When Cr on Zr's site in HfZrO4 [Cmmm] is calculated with HSE06, the distance from the Cr atom to its nearest neighbour, O (charge +2) is 1.68 Å, the displacement of the Cr atom from the lattice site (charge +2) is 0.27 Å, the distance from the Cr atom to its nearest neighbour, O (charge +1) is 1.67 Å, the displacement of the Cr atom from the lattice site (charge +1) is 0.22 Å, the distance from the Cr atom to its nearest neighbour, O (charge 0) is 1.92 Å and the displacement of the Cr atom from the lattice site (charge 0) is 0.02 Å.